Task: estimate the PET-OMAD-S (machine-learned potential) result for Y4CS3 (I4/mmm).
Answer: min. optical phonon freq. at Γ (imag. as negative) 103.4 cm^-1

Q: What does DFT-PBEsol give for InNaLi2Cl6 (R3) (-0.8% biaxial strain in the (10-10) plane)?
A: The min. optical phonon freq. at Γ (imag. as negative) is 88.78 cm^-1.